Computed values

amorphous InGaZnO4 (a-InGaZnO4), Zn atom (bonded to 4 O; 3.18 Å from the defect) at an O vacancy (charge 0; the missing O was bonded to 1 In, 1 Ga and 2 Zn; nearest metals Ga at 1.8 Å, In at 2.3 Å, Zn at 2.5 Å, Zn at 2.5 Å and Zn at 3.2 Å) by DFT-r2SCAN (remark: such values missed their lab check; a learned potential made the glass) -> quadrupole coupling C_Q of ⁶⁷Zn 15.4 MHz, field-gradient asymmetry η 0.51